First-principles data

Within r²SCAN on r²SCAN+rVV10 geometries, one H2O molecule in amorphous carbon hydrogenated to 36 at.% H (model composition C₉₆H₅₄) (at one cell's bottleneck, in a ring of 17 C atoms, centred 1.56 Å from the nearest atom of the undisturbed glass, closest contact O to H 1.92 Å) (remark: not checked against measurements; the glass is a bond-switching model; for the intact gas, which may also react with the glass) is found to have a permeation barrier (highest point on the lowest-barrier path through the glass, relative to the free gas) of 1.28 eV and a diffusion activation energy ED (maximum along the most favourable pathway through the glass, measured from the most stable site) of 1.63 eV.
Within r²SCAN on r²SCAN+rVV10 geometries, one CO molecule in a-SiO₂ with OH:Si = 1:6 (Si₃₆O₇₅H₆ cell) (at one cell's bottleneck, in a ring of 6 Si and 6 O atoms, centred 1.93 Å from the nearest atom of the undisturbed glass, closest contact C to O 2.47 Å) (remark: not checked against measurements; the glass is a bond-switching model) is found to have a permeation barrier (highest point on the lowest-barrier path through the glass, relative to the free gas) of 1.60 eV and a diffusion activation energy ED (maximum along the most favourable pathway through the glass, measured from the most stable site) of 1.71 eV.
One H2O molecule in glassy Al₂SiO₅ (at one cell's bottleneck, centred 1.8 Å from the nearest atom of the undisturbed glass, closest contact H to O 1.56 Å) was studied in r²SCAN+rVV10 (remark: not checked against measurements; a learned potential made the glass; bonds of the glass change; for the intact gas, which may also react with the glass), where its permeation barrier (highest point on the lowest-barrier path through the glass, relative to the free gas) equals 0.73 eV, its diffusion activation energy ED (maximum along the most favourable pathway through the glass, measured from the most stable site) equals 2.46 eV and its ZPE correction to the permeation barrier equals 0.11 eV.
One He atom in porous organosilica glass (SiCOH) with Me/Si = 2/3 (simulation cell: Si₂₇C₁₈O₄₅H₅₄) (at one cell's bottleneck, centred 2.95 Å from the nearest atom of the undisturbed glass, closest contact He to H 2.98 Å) was studied in rev-vdW-DF2 on r²SCAN+rVV10 geometries (remark: not checked against measurements; the glass is a bond-switching model; the top is approximate, as no saddle converged), where its permeation barrier (highest point on the lowest-barrier path through the glass, relative to the free gas) equals -0.02 eV and its diffusion activation energy ED (maximum along the most favourable pathway through the glass, measured from the most stable site) equals 0.02 eV.
Within PBE0-D3(BJ) on r²SCAN+rVV10 geometries, one Xe atom in phosphosilicate glass (P/Si molar ratio 0.125, simulated as Si₃₂P₄O₇₄) (at one cell's bottleneck, centred 2.83 Å from the nearest atom of the undisturbed glass, closest contact Xe to O 3.06 Å) (remark: not checked against measurements; the glass is a bond-switching model; bonds of the glass change; the gas only turns or shifts at the saddle; counted from a lower form of the glass) is found to have a permeation barrier (highest point on the lowest-barrier path through the glass, relative to the free gas) of 2.02 eV and a diffusion activation energy ED (maximum along the most favourable pathway through the glass, measured from the most stable site) of 2.14 eV.
One N2 molecule in a-Si:H (10% H, H₁₂Si₁₀₈ cell) (at one cell's bottleneck, in a ring of 16 Si atoms, centred 1.34 Å from the nearest atom of the undisturbed glass, closest contact N to H 2.07 Å) was studied in r²SCAN+rVV10 (remark: not checked against measurements; a learned potential made the glass; for the intact gas, which may also react with the glass), where its permeation barrier (highest point on the lowest-barrier path through the glass, relative to the free gas) equals 1.74 eV, its diffusion activation energy ED (maximum along the most favourable pathway through the glass, measured from the most stable site) equals 1.58 eV and its ZPE correction to the permeation barrier equals 0.04 eV.
One NO molecule in organosilicate glass (SiCOH) with 25% of the bridging O atoms replaced by CH₂ (Si₃₂C₁₆O₄₈H₃₂ supercell) (at one cell's bottleneck, in a ring of 7 Si, 1 C and 6 O atoms, centred 2.06 Å from the nearest atom of the undisturbed glass, closest contact O to H 2.13 Å) was studied in r²SCAN on r²SCAN+rVV10 geometries (remark: not checked against measurements; the glass is a bond-switching model; the search can miss sites where the gas takes an electron or reacts), where its permeation barrier (highest point on the lowest-barrier path through the glass, relative to the free gas) equals 1.00 eV and its diffusion activation energy ED (maximum along the most favourable pathway through the glass, measured from the most stable site) equals 1.14 eV.
Within r²SCAN on r²SCAN+rVV10 geometries, one NO molecule in a-SiCN:H (39 at.% H, Si₃₆N₂₂C₂₈H₅₄) (at one cell's bottleneck, centred 1.95 Å from the nearest atom of the undisturbed glass, closest contact N to H 2.12 Å) (remark: not checked against measurements; the glass is a bond-switching model; the search can miss sites where the gas takes an electron or reacts) is found to have a permeation barrier (highest point on the lowest-barrier path through the glass, relative to the free gas) of 0.40 eV and a diffusion activation energy ED (maximum along the most favourable pathway through the glass, measured from the most stable site) of 0.47 eV.
Within PBE0-D3(BJ) on r²SCAN+rVV10 geometries, one CH4 molecule in amorphous SiOCN with 11 at.% H (Si₄₀O₄₀N₁₈C₁₀H₁₄ model) (at one cell's bottleneck, in a ring of 9 Si, 6 N and 3 O atoms, centred 1.74 Å from the nearest atom of the undisturbed glass, closest contact H to H 1.84 Å) (remark: not checked against measurements; the glass is a bond-switching model) is found to have a permeation barrier (highest point on the lowest-barrier path through the glass, relative to the free gas) of 1.13 eV and a diffusion activation energy ED (maximum along the most favourable pathway through the glass, measured from the most stable site) of 1.53 eV.
One He atom in amorphous SiO2 (at one cell's bottleneck, in a ring of 7 Si and 7 O atoms, centred 2.29 Å from the nearest atom of the undisturbed glass, closest contact He to O 2.38 Å) was studied in r²SCAN on r²SCAN+rVV10 geometries (remark: not checked against measurements; a learned potential made the glass), where its permeation barrier (highest point on the lowest-barrier path through the glass, relative to the free gas) equals 0.23 eV and its diffusion activation energy ED (maximum along the most favourable pathway through the glass, measured from the most stable site) equals 0.23 eV.
Within r²SCAN on r²SCAN+rVV10 geometries, one H2O molecule in organosilicate glass (SiCOH) with one methyl group to each Si (modelled as Si22C22O33H66) (at one cell's bottleneck, centred 1.71 Å from the nearest atom of the undisturbed glass, closest contact H to O 1.87 Å) (remark: not checked against measurements; the glass is a bond-switching model; a lower path may be missing) is found to have a permeation barrier (highest point on the lowest-barrier path through the glass, relative to the free gas) of 0.03 eV and a diffusion activation energy ED (maximum along the most favourable pathway through the glass, measured from the most stable site) of 0.42 eV.
Within r²SCAN on r²SCAN+rVV10 geometries, one Kr atom in glassy ZrO₂ (at one cell's bottleneck, in a ring of 5 Zr and 5 O atoms, centred 1.68 Å from the nearest atom of the undisturbed glass, closest contact Kr to O 2.55 Å) (remark: not checked against measurements; a learned potential made the glass; bonds of the glass change; a lower path may be missing) is found to have a permeation barrier (highest point on the lowest-barrier path through the glass, relative to the free gas) of 6.95 eV and a diffusion activation energy ED (maximum along the most favourable pathway through the glass, measured from the most stable site) of 4.05 eV.
One He atom in glassy ZrSiO₄ (at one cell's bottleneck, in a ring of 3 Zr, 2 Si and 5 O atoms, centred 1.99 Å from the nearest atom of the undisturbed glass, closest contact He to O 2.15 Å) was studied in r²SCAN+rVV10 (remark: this method missed its lab check on average over such films; a learned potential made the glass), where its permeation barrier (highest point on the lowest-barrier path through the glass, relative to the free gas) equals 0.64 eV, its diffusion activation energy ED (maximum along the most favourable pathway through the glass, measured from the most stable site) equals 0.68 eV and its ZPE correction to the permeation barrier equals 0.06 eV.
Within r²SCAN on r²SCAN+rVV10 geometries, one H2 molecule in amorphous hydrogenated silicon nitride (SiN:H) with 20 atomic percent hydrogen (simulation cell Si₄₄N₆₂H₂₆) (at one cell's bottleneck, in a ring of 10 Si and 10 N atoms, centred 1.52 Å from the nearest atom of the undisturbed glass, closest contact H to H 1.73 Å) (remark: not checked against measurements; the glass is a bond-switching model) is found to have a permeation barrier (highest point on the lowest-barrier path through the glass, relative to the free gas) of 0.70 eV and a diffusion activation energy ED (maximum along the most favourable pathway through the glass, measured from the most stable site) of 0.67 eV.
Within rev-vdW-DF2 on r²SCAN+rVV10 geometries, one H2O molecule in Si₃₆F₈O₆₈ model of FSG (SiOF) containing 7 atom % F (at one cell's bottleneck, in a ring of 8 Si and 8 O atoms, centred 1.72 Å from the nearest atom of the undisturbed glass, closest contact H to F 1.91 Å) (remark: not checked against measurements; the glass is a bond-switching model) is found to have a permeation barrier (highest point on the lowest-barrier path through the glass, relative to the free gas) of 0.23 eV and a diffusion activation energy ED (maximum along the most favourable pathway through the glass, measured from the most stable site) of 0.67 eV.
Within PBE0-D3(BJ) on r²SCAN+rVV10 geometries, one Ar atom in BPSG dielectric containing three boron and two phosphorus atoms per 14 silicon atoms (represented by Si₂₈B₆P₄O₇₅) (remark: not checked against measurements; the glass is a bond-switching model) is found to have a median permeation activation energy EP (5 cells, maximum along the most favorable pathway through the glass, measured from the free gas) of 1.12 eV and a migration barrier from the lowest-energy site to the highest saddle point on the most favorable path through the glass, median across 5 simulation cells of 1.25 eV.
One Cl2 molecule in organosilicate glass (SiCOH) with one methyl group to three Si (modelled as Si30C10O55H30) (at one cell's bottleneck, in a ring of 9 Si and 9 O atoms, centred 2.11 Å from the nearest atom of the undisturbed glass, closest contact Cl to O 2.58 Å) was studied in rev-vdW-DF2 on r²SCAN+rVV10 geometries (remark: not checked against measurements; the glass is a bond-switching model; a lower path may be missing), where its permeation barrier (highest point on the lowest-barrier path through the glass, relative to the free gas) equals 0.94 eV and its diffusion activation energy ED (maximum along the most favourable pathway through the glass, measured from the most stable site) equals 1.45 eV.
Within rev-vdW-DF2 on r²SCAN+rVV10 geometries, one H2 molecule in amorphous Al3O3N (at one cell's bottleneck, in a ring of 4 Al, 1 N and 3 O atoms, centred 0.94 Å from the nearest atom of the undisturbed glass, closest contact H to O 1.60 Å) (remark: not checked against measurements; a learned potential made the glass; bonds of the glass change; for the intact gas, which may also react with the glass) is found to have a permeation barrier (highest point on the lowest-barrier path through the glass, relative to the free gas) of 2.48 eV and a diffusion activation energy ED (maximum along the most favourable pathway through the glass, measured from the most stable site) of 2.04 eV.
Within PBE0-D3(BJ) on r²SCAN+rVV10 geometries, one CO2 molecule in amorphous SiBCN with 8% H (modelled as Si28B24N54C8H10) (at one cell's bottleneck, centred 2.43 Å from the nearest atom of the undisturbed glass, closest contact O to H 1.92 Å) (remark: not checked against measurements; the glass is a bond-switching model; for the intact gas, which may also react with the glass; the gas reacts beyond the saddle) is found to have a permeation barrier (highest point on the lowest-barrier path through the glass, relative to the free gas) of 0.57 eV and a diffusion activation energy ED (maximum along the most favourable pathway through the glass, measured from the most stable site) of 1.14 eV.
One Kr atom in glassy Si₄O₅N₂ (at one cell's bottleneck, in a ring of 8 Si, 4 N and 4 O atoms, centred 1.77 Å from the nearest atom of the undisturbed glass, closest contact Kr to O 2.53 Å) was studied in r²SCAN on r²SCAN+rVV10 geometries (remark: not checked against measurements; a learned potential made the glass), where its permeation barrier (highest point on the lowest-barrier path through the glass, relative to the free gas) equals 4.12 eV and its diffusion activation energy ED (maximum along the most favourable pathway through the glass, measured from the most stable site) equals 3.65 eV.
Within r²SCAN on r²SCAN+rVV10 geometries, one NH3 molecule in sp²-bonded amorphous phase of BN (at one cell's bottleneck, in a ring of 6 B and 6 N atoms, centred 1.88 Å from the nearest atom of the undisturbed glass, closest contact H to N 1.82 Å) (remark: not checked against measurements; the glass is a bond-switching model; for the intact gas, which may also react with the glass; a lower path may be missing) is found to have a permeation barrier (highest point on the lowest-barrier path through the glass, relative to the free gas) of 3.44 eV and a diffusion activation energy ED (maximum along the most favourable pathway through the glass, measured from the most stable site) of 4.69 eV.
Within r²SCAN+rVV10, one H2 molecule in amorphous hydrogenated silicon carbide (a-SiC:H) containing 42 at.% hydrogen (Si₄₀C₄₄H₆₀ model) (at one cell's bottleneck, centred 1.78 Å from the nearest atom of the undisturbed glass, closest contact H to H 1.68 Å) (remark: not checked against measurements; the glass is a bond-switching model) is found to have a permeation barrier (highest point on the lowest-barrier path through the glass, relative to the free gas) of 0.45 eV, a diffusion activation energy ED (maximum along the most favourable pathway through the glass, measured from the most stable site) of 0.53 eV and a ZPE correction to the permeation barrier of 0.10 eV.
One H2 molecule in glassy HfSiO₄ was studied in r²SCAN+rVV10 (remark: not checked against measurements; a learned potential made the glass; in some cells the top is approximate, as no saddle converged), where its median permeation activation energy EP (5 cells, maximum along the most favorable pathway through the glass, measured from the free gas) equals 0.55 eV, its ZPE-corrected permeation barrier (highest point on the lowest-barrier path through the glass, relative to the free gas, median of 5 cells) equals 0.69 eV, its migration barrier from the lowest-energy site to the highest saddle point on the most favorable path through the glass, median across 5 simulation cells equals 0.71 eV and its zero-point-corrected migration barrier (maximum along the most favorable pathway through the glass, referenced to the deepest site, median of 5 simulation cells) equals 0.76 eV.
Within rev-vdW-DF2 on r²SCAN+rVV10 geometries, one H2O molecule in a-SiO_x with x = 1.5 (simulation cell: Si₄₄O₆₆) (at one cell's bottleneck, in a ring of 7 Si and 6 O atoms, centred 1.92 Å from the nearest atom of the undisturbed glass, closest contact H to O 1.60 Å) (remark: not checked against measurements; the glass is a bond-switching model) is found to have a permeation barrier (highest point on the lowest-barrier path through the glass, relative to the free gas) of 0.28 eV and a diffusion activation energy ED (maximum along the most favourable pathway through the glass, measured from the most stable site) of 0.82 eV.
One triplet O2 molecule in amorphous silicon oxycarbide with 9% C and no H (modelled as Si42C10O64) (at one cell's bottleneck, in a ring of 7 Si and 7 O atoms, centred 2.36 Å from the nearest atom of the undisturbed glass, closest contact O to O 2.48 Å) was studied in r²SCAN on r²SCAN+rVV10 geometries (remark: not checked against measurements; the glass is a bond-switching model; the search can miss sites where the gas takes an electron or reacts), where its permeation barrier (highest point on the lowest-barrier path through the glass, relative to the free gas) equals 0.75 eV and its diffusion activation energy ED (maximum along the most favourable pathway through the glass, measured from the most stable site) equals 0.85 eV.
Within PBE0-D3(BJ) on r²SCAN+rVV10 geometries, one H2 molecule in glassy Si₃N₄ (remark: not checked against measurements; a learned potential made the glass; for the intact gas, which may also react with the glass; in some cells the gas reacts beyond the saddle) is found to have a median permeation activation energy EP (5 cells, maximum along the most favorable pathway through the glass, measured from the free gas) of 2.52 eV and a migration barrier from the lowest-energy site to the highest saddle point on the most favorable path through the glass, median across 5 simulation cells of 2.58 eV.
One He atom in glassy InGaZnO₄ (at one cell's bottleneck, in a ring of 3 Ga, 2 In, 1 Zn and 6 O atoms, centred 1.22 Å from the nearest atom of the undisturbed glass, closest contact He to O 2.02 Å) was studied in r²SCAN on r²SCAN+rVV10 geometries (remark: not checked against measurements; a learned potential made the glass; bonds of the glass change), where its permeation barrier (highest point on the lowest-barrier path through the glass, relative to the free gas) equals 1.54 eV and its diffusion activation energy ED (maximum along the most favourable pathway through the glass, measured from the most stable site) equals 1.41 eV.
Within rev-vdW-DF2 on r²SCAN+rVV10 geometries, one He atom in glassy Ga₂O₃ (at one cell's bottleneck, in a ring of 5 Ga and 5 O atoms, centred 1.43 Å from the nearest atom of the undisturbed glass, closest contact He to O 2.12 Å) (remark: not checked against measurements; a learned potential made the glass; bonds of the glass change) is found to have a permeation barrier (highest point on the lowest-barrier path through the glass, relative to the free gas) of 1.76 eV and a diffusion activation energy ED (maximum along the most favourable pathway through the glass, measured from the most stable site) of 1.74 eV.
One Kr atom in glassy Si₂N₂O (at one cell's bottleneck, in a ring of 6 Si, 3 N and 3 O atoms, centred 1.46 Å from the nearest atom of the undisturbed glass, closest contact Kr to Si 2.24 Å) was studied in r²SCAN+rVV10 (remark: not checked against measurements; a learned potential made the glass; bonds of the glass change), where its permeation barrier (highest point on the lowest-barrier path through the glass, relative to the free gas) equals 7.53 eV and its ZPE correction to the permeation barrier equals 0.03 eV.